First-principles data

Al2PAs [R3m, No. 160] / PET-OMAD-S (machine-learned potential) / bulk modulus B0: 75 GPa
palladium monosilicide [Pm-3m, No. 221] / PET-OMAD-S (machine-learned potential) / bulk modulus B0: 165 GPa
InGa3Al2N6 [Cm, No. 8] / MACE-MPA-0 (machine-learned potential) / bulk modulus B0: 162 GPa
ScAlN2 [R-3m] / SevenNet-0 (machine-learned potential) / bulk modulus B0: 272 GPa
wurtzite GaSb [P63mc] / PBE / bulk modulus B0: 45 GPa; vs measured: GaSb (zincblende, F-43m): bulk modulus = 56 GPa
cubic SrNbO3 / PBE / bulk modulus B0: 177 GPa
LiScNbS4 [P2/m, No. 10] / SevenNet-l3i5 (machine-learned potential) / bulk modulus B0: 41 GPa
La2RuTiO6 [Fm-3m, No. 225] / SevenNet-l3i5 (machine-learned potential) / bulk modulus B0: 191 GPa